DFT results

Within rev-vdW-DF2//r2SCAN+rVV10, tris(tert-butoxy)(hydroxy)silane adsorbed on a full inhibitor layer of (dimethylamino)trimethylsilane (bound by SiMe3(NMe2) + H* → SiC3H9* + C2H7N; 2.8 per nm²), less one molecule per cell, on non-crystalline SiO2 with 4.1 surface OH groups per square nanometer (1.45 nm² surface unit cell) (remark: not checked against measurements; one patch of a glass that a learned potential made; the slab has a lower form) is found to have a molecular adsorption energy, E(surface + molecule) − E(surface) − E(molecule) of -0.87 eV.
Tetrakis(dimethylamido)hafnium adsorbed on a full inhibitor layer of butyl(dimethylamino)dimethylsilane (bound by SiMe2(nBu)(NMe2) + H* → SiC6H15* + C2H7N; 2.5 per nm²) on non-crystalline HfO2 with 6.7 surface OH groups per square nanometer (1.19 nm² surface unit cell) was studied in rev-vdW-DF2//r2SCAN+rVV10 (remark: not checked against measurements; one patch of a glass that a learned potential made), where its molecular adsorption energy, E(surface + molecule) − E(surface) − E(molecule) equals -0.70 eV.
Within r2SCAN+rVV10, H2 adsorbed on product state of O-H* + CoCp2 → O-Co(C5H5)* + CpH on a-Al2O3 at 7.2 OH nm⁻² (1.11 nm² surface unit cell) (remark: not checked against measurements; includes a rearrangement of the surface; its electronic state is in doubt; one patch of a glass that a learned potential made; the precursor's own reaction is doubtful; the slab has a lower form) is found to have a molecular adsorption energy, E(surface + molecule) − E(surface) − E(molecule) of -0.20 eV.
Within rev-vdW-DF2//r2SCAN+rVV10, bis(ethylcyclopentadienyl)ruthenium adsorbed on a full inhibitor layer of pyrrole (bound by pyrrole → C4H4N* + ½ H2; 3.9 per nm²) on clean TiN (100) facet (1.78 nm² surface unit cell) (remark: not checked against measurements; its electronic state is in doubt) is found to have a molecular adsorption energy, E(surface + molecule) − E(surface) − E(molecule) of -0.60 eV.
HfCl4 adsorbed on a full inhibitor layer of butanethiol (bound by BuSH → C4H9S* + ½ H2; 5.9 per nm²), less one molecule per cell, on clean Cu(100) (1.01 nm² surface unit cell) was studied in rev-vdW-DF2//r2SCAN+rVV10 (remark: not checked against measurements; the adsorbed precursor has a lower state, perhaps behind a barrier; the reference layer relaxed to a lower form), where its molecular adsorption energy, E(surface + molecule) − E(surface) − E(molecule) equals -0.39 eV.
Tetrakis(ethylmethylamido)hafnium adsorbed on a full inhibitor layer of butanethiol (bound by BuSH → C4H9S* + ½ H2; 6.1 per nm²) on clean W(110) (1.48 nm² surface unit cell) was studied in optB88-vdW//r2SCAN+rVV10 (remark: not checked against measurements), where its molecular adsorption energy, E(surface + molecule) − E(surface) − E(molecule) equals -0.81 eV.
SiCl4 adsorbed on 2×1-reconstructed Ge(100) with both atoms of each dimer terminated by one H apiece (1.28 nm² surface unit cell) was studied in optB88-vdW//r2SCAN+rVV10 (remark: not checked against measurements), where its molecular adsorption energy, E(surface + molecule) − E(surface) − E(molecule) equals -0.43 eV.
HfCl4 adsorbed on a full inhibitor layer of (dimethylamino)dimethyl(octyl)silane (bound by SiMe2(nOct)(NMe2) → SiC12H28N* + ½ H2; 1.9 per nm²) on bare Ru(0001) (1.57 nm² cell) was studied in rev-vdW-DF2//r2SCAN+rVV10 (remark: not checked against measurements; it binds more strongly between the inhibitors; the inhibitors move aside, over an unknown barrier), where its molecular adsorption energy, E(surface + molecule) − E(surface) − E(molecule) equals -0.50 eV.
Within HSE06-D3(BJ)//r2SCAN+rVV10, tricarbonyl(trimethylenemethane)ruthenium adsorbed on a full inhibitor layer of butylphosphonic acid (bound by BuPO3H2 + OH* → PC4H10O3* + H2O; 3.4 per nm²) on amorphous MoO3 surface bearing 4.1 OH groups per square nanometer, a model of the native oxide on Mo metal (1.46 nm² surface unit cell) (remark: not checked against measurements; one patch of a glass that a learned potential made) is found to have a molecular adsorption energy, E(surface + molecule) − E(surface) − E(molecule) of -0.52 eV.
Within optB88-vdW//r2SCAN+rVV10, H2 adsorbed on amorphous Si3N4 with 4.3 NH2 and 4.3 NH per nm², carrying the product of N-H* + Ru(acac)2(CO)2 → N-Ru(acac)(CO)2* + Hacac (2.33 nm² cell) (remark: not checked against measurements; one patch of a glass that a learned potential made; the precursor's own reaction is doubtful; the slab has a lower form) is found to have a molecular adsorption energy, E(surface + molecule) − E(surface) − E(molecule) of -0.34 eV.